Nb2CSe2 in P-3m1, No. 164, neutral point defect Vac_Nb, 35-atom cell, from the pure elements by r2SCAN+SOC (remark: doubtful: it includes the strain energy of another functional's geometry) => formation enthalpy 5.55 eV
TiPtAu, thin film exposing the (001) face, about 8 Å thick (on the ordered crystal's own axes), with Zn for the outermost Au by PBEsol => calculated energy gap 0.00 eV
Ba5Ta4O15 in P-3m1, No. 164, point defect Cs_Ba (site 1 of 3), 1 in 5 by r2SCAN => total spin moment ms of the cell 0.980 μ_B, maximum atom-resolved spin moment 0.115 μ_B
V (vanadium) in Fd-3m, No. 227, (0 0 1) surface plane, 8.0 Å film by r2SCAN => mean nearest-neighbor separation 2.370 Å, height difference between the highest and lowest nuclei in the film 6.754 Å, minimum interatomic distance 1.968 Å
ordered SnAs0.8P0.2(1 0 0) in I4/mmm, No. 139, 8.0 Å film by PBEsol => workfunction 4.84 eV
Sc2CuS, thin film exposing the (110) face, about 10 Å thick (on the ordered crystal's own axes), with Al for the outermost Sc by PBEsol => mean density of states in a window of roughly ±0.2 eV centred on EF 0.625 states/eV per atom
TiCoAl2 in R-3m, No. 166 by PET-OMat-S (machine-learned potential) (remark: without LO-TO splitting) => top zone-centre optical mode 332 cm⁻¹
PtNi2Ga(1 0 0) in I-4m2, No. 119, 3.7 Å film by PBEsol => workfunction 5.00 eV
rutile MgF2 in P42/mnm, (110) surface, 13.1 Å film by LDA => electron affinity 3.15 eV
K2NaUCl6 in Fm-3m, No. 225 by r2SCAN => average volume per atom 31.4 Å³ per atom
δ-Pd2Al3 by r2SCAN (remark: doubtful: the k-mesh, or the interpolation on it, may be too coarse) => lattice parameter a 4.227 Å, c-axis lattice parameter 5.139 Å; vs lab value: a = 4.216, c = 5.166 Å (hexagonal, X-ray diffraction)
Pb2SBr2 in Cmcm, No. 63, 2D sheet, 1 layer by HSE06 => electron affinity 3.06 eV
Ba2ZnO3 in C2/c, No. 15, point defect Co_Zn, 1 in 4 by TM => total spin moment ms of the cell 3 μ_B, maximum atom-resolved spin moment 2.437 μ_B
W2TiVO8 in Pmm2, No. 25, neutral point defect Va_W (site 2 of 2), 24-atom cell by r2SCAN => average nearest-neighbor outward relaxation at the defect site 0.267 Å, greatest distance moved by any host atom 0.435 Å
LaSc3Al8 in P3m1, neutral Al vacancy (next to 6 Al, 2 La and 4 Sc), 36-atom cell by r2SCAN => average nearest-neighbor outward relaxation at the defect site -0.005 Å, greatest distance moved by any host atom 0.134 Å
Sc2SbS in R3m, No. 160, neutral point defect Vac_S, 28-atom cell by PBEsol => mean density of states in a window of roughly ±0.4 eV centred on EF 0.697 states/eV per atom
Ca2Ti2SnO8 in C2/m, No. 12 by MACE-MPA-0 (machine-learned potential) => E_form -2.95 eV per atom
In3Se(10-10) in R-3m, No. 166, 3.4 Å film by HSE06 (remark: doubtful: it includes the strain energy of another functional's geometry) => surface energy σ 0.29 J/m^2
Ti3Co2RuSi3 in Amm2, No. 38 by SG4 => average volume per atom 13.1 Å³ per atom
Cu2ZnGeS2Te2 in Fmm2, No. 42, neutral point defect Vac_Ge, 32-atom cell, from the pure elements by PET-OMAD-S (machine-learned potential) => formation enthalpy 1.35 eV
Ta5Mo4Co(1 1 0) in P4/mmm, No. 123, 4.5 Å film by HSE06 (remark: doubtful: it includes the strain energy of another functional's geometry) => surface energy σ 2.89 J/m^2
Cu2ZrTe3 in C2/m, (001) surface, 21.4 Å film by PBEsol => mean density of states in a window of roughly ±0.2 eV centred on EF 0.102 states/eV per atom
Hf4AuC2S in P-6m2, No. 187 by HSE06 => mean density of states in a window of roughly ±0.4 eV centred on EF 0.367 states/eV per atom
SnTeS4 in Pmn2_1, No. 31, point defect Bi_Te, 1 in 4 by r2SCAN+D3(BJ)-ATM => ΔE_sub -0.57 eV